Simulation summary

- beta-AlPt: WC density of electronic states g(E) within roughly 0.2 eV on either side of the Fermi level 0.337 states/eV per atom, avg. Fermi velocity v_F 9.385 10⁵ m/s
- BiIn2AgS2 [I-4m2]: PBEsol+D3(BJ) density of electronic states g(E) within roughly 0.2 eV on either side of the Fermi level 0.156 states/eV per atom
- Li2Ti [P6/mmm]: optB86b-vdW+SOC density of electronic states g(E) within roughly 0.2 eV on either side of the Fermi level 0.899 states/eV per atom
- L12 Ir3Ta, at 2 GPa: vdW-DF-cx density of electronic states g(E) within roughly 0.2 eV on either side of the Fermi level 0.365 states/eV per atom, avg. Fermi velocity v_F 6.169 10⁵ m/s
- SnZr2 [I4/mmm]: HSE06 density of electronic states g(E) within roughly 0.2 eV on either side of the Fermi level 0.385 states/eV per atom, avg. Fermi velocity v_F 3.353 10⁵ m/s
- Mo7Ti [P4/mmm], -3% biaxial strain in the (001) plane: HISS (remark: doubtful: the k-mesh, or the interpolation on it, may be too coarse) density of electronic states g(E) within roughly 0.2 eV on either side of the Fermi level 0.455 states/eV per atom
- Ga3AlN2P2 [P3m1]: vdW-DF-C09 density of electronic states g(E) within roughly 0.2 eV on either side of the Fermi level 0.091 states/eV per atom
- GaIr2YCa [Imm2], +3% shear strain between [001] and [100]: SCAN density of electronic states g(E) within roughly 0.2 eV on either side of the Fermi level 0.524 states/eV per atom
- AgCuZnPbTe4 [I-4]: PBEsol density of electronic states g(E) within roughly 0.2 eV on either side of the Fermi level 0.334 states/eV per atom, Hill shear modulus 14.37 GPa, E_VRH 39.16 GPa, stiffness matrix element C11 60.51 GPa, stiffness matrix element C12 41.41 GPa, stiffness matrix element C13 41.56 GPa
- Zn4Ca [I4/mmm], on the lattice of CaAl4: LDA density of electronic states g(E) within roughly 0.2 eV on either side of the Fermi level 0.508 states/eV per atom
- ordered BaSn0.5Ge0.5 [Amm2], +2.25% biaxial strain in the (001) plane: HSE06 density of electronic states g(E) within roughly 0.2 eV on either side of the Fermi level 0.207 states/eV per atom, avg. Fermi velocity v_F 3.481 10⁵ m/s, E_strained − E_unstrained 6.260 meV atom⁻¹, average in-plane stress (tensile positive) 1.256 GPa
- Zr2Ru3In [P4/mmm], on the lattice of Ta2Ru3In: r²SCAN density of electronic states g(E) within roughly 0.2 eV on either side of the Fermi level 0.340 states/eV per atom, Drude plasma energy ħω_p averaged over directions 4.894 eV, ab-plane unscreened plasma frequency 4.977 eV, c-axis unscreened plasma energy 4.725 eV, orientationally averaged ρλ figure of merit 14.46 10⁻¹⁶ Ω m², resistivity–mean free path product in the basal plane 14.79 10⁻¹⁶ Ω m²
- Ru2WNbTa2 [Cmmm], +1.5% uniaxial strain along [001]: optB88-vdW density of electronic states g(E) within roughly 0.2 eV on either side of the Fermi level 0.701 states/eV per atom
- Pb5SiC2 [R3m]: r2SCAN+rVV10 density of electronic states g(E) within roughly 0.2 eV on either side of the Fermi level 0.233 states/eV per atom
- TiSeTe [P63mc]: rVV10 density of electronic states g(E) within roughly 0.2 eV on either side of the Fermi level 0.471 states/eV per atom
- V5Ta [Cmmm], on the lattice of TaW5: PBEsol+SOC density of electronic states g(E) within roughly 0.2 eV on either side of the Fermi level 1.978 states/eV per atom
- LaTi2Si2C [P4/mmm]: PBEsol density of electronic states g(E) within roughly 0.2 eV on either side of the Fermi level 0.440 states/eV per atom, Hill shear modulus 97.94 GPa, E_VRH 237.6 GPa, stiffness matrix element C11 295.0 GPa, stiffness matrix element C12 82.15 GPa, stiffness matrix element C13 64.41 GPa
- SnCd4Se5 [I4/mmm], -2% uniaxial strain along [110]: HISS density of electronic states g(E) within roughly 0.2 eV on either side of the Fermi level 0.086 states/eV per atom, E_strained − E_unstrained 3.360 meV atom⁻¹, uniaxial stress (+ tensile, − compressive) -2.240 GPa
- In2ZnLa3 [P4/mmm], +0.75% biaxial strain in the (001) plane: r²SCAN density of electronic states g(E) within roughly 0.2 eV on either side of the Fermi level 0.810 states/eV per atom, E_strained − E_unstrained 0.618 meV atom⁻¹, average in-plane stress (tensile positive) 0.412 GPa
- MoNiAs [P-62m]: LDA (remark: doubtful: the average over energy may be far from the value at the Fermi level itself, and can even change the other way) density of electronic states g(E) within roughly 0.2 eV on either side of the Fermi level 0.827 states/eV per atom
- NbCuNi6 [Cmmm]: vdW-DF2 density of electronic states g(E) within roughly 0.2 eV on either side of the Fermi level 0.999 states/eV per atom
- ScHf2N2 [Immm]: PBEsol density of electronic states g(E) within roughly 0.2 eV on either side of the Fermi level 0.487 states/eV per atom, Hill shear modulus 114.9 GPa, E_VRH 283.9 GPa, Drude plasma energy ħω_p averaged over directions 4.486 eV, orientationally averaged ρλ figure of merit 12.62 10⁻¹⁶ Ω m², ν_H 0.235
- nickel trifluoride [R-3c], on the lattice of PdF3: HSE06 (remark: doubtful: it relaxed to a cell whose proportions differ from the given one's by over 8%) density of electronic states g(E) within roughly 0.2 eV on either side of the Fermi level 0.133 states/eV per atom, spin polarization ratio near the Fermi energy 100 %, largest on-site spin moment 1.311 μ_B
- Ti4C2PS [P-6m2]: LDA density of electronic states g(E) within roughly 0.2 eV on either side of the Fermi level 0.444 states/eV per atom